DFT results

Q: What does ωB97X-D3(BJ) give for gaseous TeF4⁻ (doublet, anion of: tellurium tetrafluoride)?
A: The Hirshfeld partial charge on tellurium is 0.45 e, the Hirshfeld charge per F atom is -0.36 e, the Hirshfeld Nα − Nβ for the Te atom is 0.70 and the Hirshfeld spin density on each fluorine atom is 0.07.

Q: What does rev-vdW-DF2 give for the reaction cyclo[C(CHC)CCCHCH]* → cyclo[CCCCHCH]* + CHC* on Al-terminated RuAl(100) (remark: not checked against measurements)?
A: The ΔE of reaction with adsorbates at infinite separation is 1.17 eV.

Task: estimate the LAK on r2SCAN geometries result for a Zn atom (bonded to 4 O at 1.87 to 2.08 Å) in amorphous InZnO_x (In/Zn = 1/5) (defect-free, quenched sample 1) (remark: such values missed their lab check; a learned potential made the glass).
Answer: zinc-67 quadrupolar coupling C_Q 27.1 MHz

Task: estimate the HSE06 hybrid DFT result for w-AlN:In with In at 8.33% of cation sites, filling adjacent (0001) cation layers successively (stress-free, Al44In4N48 cell).
Answer: longitudinal bulk acoustic wave velocity along the c axis, open circuit 10.32 km/s

Q: What does rev-vdW-DF2 give for a 5-layer stack of MoS2 in AbA CaC BcB CaC AbA stacking (sites lettered from the bottom, anions in capitals) (remark: not checked against measurements)?
A: The absolute VBM position (referenced to the vacuum above) is -5.599 eV and the conduction band minimum relative to the top vacuum level is -4.653 eV.

Task: estimate the LAK on r2SCAN geometries result for an O atom (bonded to 1 In and 3 Zn at 1.87 to 2.18 Å) in a-InGaZnO (In:Ga:Zn = 1:1:2) (defect-free, quenched sample 1) (remark: such values missed their lab check; a learned potential made the glass).
Answer: ¹⁷O C_Q -2.99 MHz

Q: What does RPA+rSE@PBEsol//r2SCAN+rVV10 give for CO adsorbed on the α-cristobalite SiO₂ (101) surface with 2.4 OSiMe3 nm⁻² and 2.4 OH nm⁻² (coverage 0.61 per nm², intact) (remark: not checked against measurements; one of several forms of this termination)?
A: The Ead (negative values indicate attraction to the surface) is -0.25 eV.

Q: What does a collision-limit estimate on CCSD(T)//PBE0-D3(BJ) give for the gas-phase reaction SbH2(OMe) → SbH2 + OMe (remark: not checked against measurements)?
A: The maximum possible log10 k∞ at 200 °C, k∞ in s⁻¹ is -11.7, the maximum possible log10 k∞ at 300 °C, k∞ in s⁻¹ is -6.5 and the maximum possible log10 k∞ at 400 °C, k∞ in s⁻¹ is -2.9.

Task: estimate the transition-state theory with Eckart tunneling on PW6B95-D3(BJ)//ωB97X-D3(BJ) result for the gas-phase reaction MoH2Cp2 + cyclo[OSiH2OSiH2OSiH2] → MoH(OSiH2OSiH2OSiH3)Cp2 (second reactant: a molecular model of a siloxane ring of three Si; surface modeled: silica) (remark: not checked against measurements; part of the path wasn't followed, so the barrier may be higher).
Answer: base-10 logarithm of the limiting high-pressure rate constant k∞ in cm³ molecule⁻¹ s⁻¹ at 100 °C -41.1, base-10 logarithm of the limiting high-pressure rate constant k∞ in cm³ molecule⁻¹ s⁻¹ at 200 °C -35.6, base-10 logarithm of the limiting high-pressure rate constant k∞ in cm³ molecule⁻¹ s⁻¹ at 300 °C -32.0 and base-10 logarithm of the limiting high-pressure rate constant k∞ in cm³ molecule⁻¹ s⁻¹ at 400 °C -29.4

Task: estimate the PBEsol ΔSCF on HSE06 geometries result for a Si atom (bonded to 4 O at 1.59 to 1.64 Å; 6.0 Å into the amorphous SiO2 from the interface) in a stack of a-Al₂O₃/a-SiO₂ stack (remark: atoms' shifts narrowly missed their lab check; one small model of the interface; the frozen core made Si's shifts 12% too large in test molecules).
Answer: Si 2p XPS peak shift towards higher binding energy from the average position inside the amorphous SiO₂ -0.14 eV, initial-state Si 2p CLS (vs. a-SiO₂ interior average) -0.15 eV and final-state screening component of the Si 2p XPS shift from the mean line in the bulk-like region of the amorphous SiO₂ 0.01 eV

Task: estimate the scalar-relativistic Hartree-Fock result for an isolated pair of neutral Be and Pb atoms (lowest electronic state found, head-on collision, by centre-of-mass energy) (remark: not checked against measurements).
Answer: turning-point distance for a collision energy of 300 eV 0.624 angstrom, turning-point distance for a collision energy of 1000 eV 0.4069 angstrom and turning-point distance for a collision energy of 3000 eV 0.2598 angstrom

Task: estimate the r2SCAN meta-GGA result for Cr solute atom at an Mo lattice site, coherent TB on (112), in Mo [Im3̄m, cubic].
Answer: magnetic moment of Cr at the site nearest the fault plane 2.19 μB

Task: estimate the B2GP-PLYP-D3(BJ)//ωB97X-D3(BJ) result for F atom elimination from gaseous CF₃OCF=CF₂ upon electron capture to leave the CF₃OCCF₂⁻ anion (parent molecule: perfluoro(methyl vinyl ether)) (remark: not checked against measurements).
Answer: thermodynamic energy threshold E_thr at 0 K 2.44 eV

Q: What does transition-state theory on r2SCAN+rVV10 give for one Se atom on free-standing monolayer h-BN with a divacancy (remark: not checked against measurements; bonds of the sheet break open; only between two bound sites, not for getting free; leaving the opening costs more; rough, by a factor of ten or more; no tunnelling)?
A: The decimal logarithm of the 25 °C crossing rate in s⁻¹ over the through-sheet barrier from the as-landed state is 6.1, the log10 of the prefactor for crossing the barrier through the sheet in s⁻¹ (from where it lands, 25 °C) is 12.5, the decimal logarithm of the 400 °C crossing rate in s⁻¹ over the through-sheet barrier from the as-landed state is 9.7 and the log10 of the prefactor for crossing the barrier through the sheet in s⁻¹ (from where it lands, 400 °C) is 12.5.

Task: estimate the ωB97M-V//ωB97X-D3(BJ) result for the gas-phase dissociative electron attachment e⁻ + InH2(OMe) → InH2⁻ + OCH3 (remark: not checked against measurements).
Answer: thermodynamic energy threshold E_thr at 0 K 1.93 eV

Task: estimate the r2SCAN+rVV10 result for monoclinic (P21/c) HfO2 with Sc on 6.25% of the cation sites and compensating vacancies on 1.56% of the O sites (clamped to the polar phase's (001) plane at -3% biaxial strain, in its own lowest orientation, one quasi-random Hf30Sc2O63 cell).
Answer: average QTAIM atomic charge of Sc 2.10 e, average QTAIM atomic charge of Hf 2.71 e and average QTAIM atomic charge of O -1.36 e

Task: estimate the RPBE//r2SCAN+rVV10 result for bis(ethylcyclopentadienyl)ruthenium adsorbed on Ru(0001) slab carrying a complete H adlayer in the fcc hollows (1.01 nm² cell) (remark: not checked against measurements).
Answer: non-dissociative adsorption energy (negative if bound) 0.28 eV

Task: estimate the ωB97M-V/SMD//B3LYP-D4 with no outer waters result for the aqueous conversion of [Co(C2H4O7P2)(H2O)3]⁻ (octahedral, quintet, ligand bound by 1 alcohol O and 2 phosphoryl O, protonated at phosphoryl O) to [Co(C2H4O7P2)(H2O)4]⁻ (octahedral, singlet, ligand bound by 1 alcohol O and 1 phosphoryl O, protonated at phosphoryl O) (balanced by liquid water; ligand, in any protonation state: 1-hydroxyethane-1,1-diphosphonate) (remark: not checked against measurements; a ligand is largely a radical, so the oxidation state is only formal).
Answer: standard Gibbs energy difference (products − reactants) at 25 °C 36.5 kJ/mol

Task: estimate the ωB97X-D3(BJ) result for gaseous SbPhCl2⁺ (doublet, cation of: dichloro(phenyl)antimony).
Answer: Hirshfeld partial charge on antimony 0.69 e, Hirshfeld charge on the phenyl ligand 0.32 e, Hirshfeld charge per Cl atom 0.00 e, Hirshfeld Nα − Nβ for the Sb atom 0.46, Hirshfeld spin population on the phenyl ligand 0.30 and Hirshfeld spin density on each chlorine atom 0.12

Q: What does scalar-relativistic r2SCAN give for a free pair of neutral antimony and tantalum atoms (lowest electronic state found, relative to the separate atoms) (remark: not checked against measurements; lacks spin-orbit coupling, which matters here)?
A: The interaction energy ΔE_int at 1.1 Å is 186.4 eV, the interaction energy ΔE_int at 1.2 Å is 122.6 eV, the interaction energy ΔE_int at 1.3 Å is 81.04 eV, the interaction energy ΔE_int at 1.4 Å is 53.32 eV, the interaction energy ΔE_int at 1.5 Å is 35.04 eV and the interaction energy ΔE_int at 1.6 Å is 22.77 eV.

Task: estimate the ωB97M-V//ωB97X-D3(BJ) result for the gas-phase dissociation Ni(MeCp)F⁺ → Ni(MeCp)⁺ + F (remark: not checked against measurements; spin-contaminated; a ground state's spin is unsure).
Answer: dissociation energy D_0 3.58 eV

Q: What does r2SCAN+rVV10 give for Lu-doped wurtzite GaN with Lu on 8.33% of cation sites ((0001) film at -3% biaxial strain, one quasi-random Ga44Lu4N48 cell, uniform polarization reversal through the layered hexagonal structure) (remark: not checked against measurements)?
A: The switching barrier Eb is 639.3 meV per formula unit, the end-point energy difference of the switching path (final minus initial) at fixed dopant arrangement is 0.0 meV per formula unit and the ferroelectric polarization Ps along c, half of the total reversal 2P_s is 142.0 μC cm⁻².

Q: What does r2SCAN on HSE06 geometries give for the complex formed by a Si-on-C antisite and the H interstitial (Si_C–Hᵢ) in 4H-CSi (4H polytype, charge 0, spin 1/2, on the hexagonal site of C, about Cs symmetry, nucleus: Si with 3 C at 1.85 to 1.88 Å and 1 Si at 2.19 Å, 3.81 Å from the atom with the most spin) (remark: this charge is never the stable one)?
A: The net unpaired spin inside the atomic Voronoi polyhedron is 0.138 electrons.

Task: estimate the BEEF-vdW on rescaled rev-vdW-DF2 geometries result for the CoSi(100) slab with one Al atom substituted at the Si site 3.0 Å below its Co/Si-terminated surface (remark: the same calculation in rev-vdW-DF2 missed its lab check on pure metals).
Answer: ΔE_seg (this site minus the equivalent site at 4.4 Å depth) 0.02 eV